DFT results

Task: estimate the rev-vdW-DF2 result for Si2Cl6* on Si-terminated tetragonal MoSi2(112) with Cl* preadsorbed at 6.5 nm⁻² (1.24 nm² cell) (remark: the surface itself rearranges; may include a further rebuilding of the surface).
Answer: Cl-Si bond length within the adsorbate 2.05 Å and Si-Si bond length within the adsorbate 2.34 Å

Task: estimate the rev-vdW-DF2 result for SiH2Cl2 adsorbed on a silicon-terminated NbSi2(10-12) slab precovered with 9.1 chlorine atoms per nm² (1.53 nm² cell) (remark: the surface itself rearranges; the layer rearranges into a lower form than its reference; an adsorbed state may be short-lived; it may split as it lands; the layer has a lower arrangement that the search missed; the search may have missed a lower arrangement of the layer; may include a further rebuilding of the surface).
Answer: Cl-Si bond length within the adsorbate 2.06 Å and Si-H bond length within the adsorbate 1.48 Å